| formula | symmetry | case | functional | remark | result |
|---|---|---|---|---|---|
| Zn5Te4S | Imm2 | interstitial H | hybrid DFT (HSE06) | - | charge-state transition level (+/-) referenced to the VBM 1.11 eV; charge-state transition level (+/-) under the CBM 0.86 eV |
| titanium iridium bismuth arsenide Ti2Ir2BiAs | Pm | excess electron self-trapped as a small polaron | DFT (r2SCAN) | no self-trapped carrier was found | trapping energy 0.00 eV |
| 3C-SiC | F-43m | Ta on Si's site | r²SCAN with HSE06 band edges | further charges may be stable | charge-state transition level (+/0) under the CBM 0.04 eV |
| silver copper aluminum oxide AgCuAl2O4 | P-6m2 | oxygen self-interstitial, at the chemical potential limit most favorable to the defect | r²SCAN with HSE06 band edges | further charges may be stable | formation energy with the Fermi level at midgap 3.95 eV |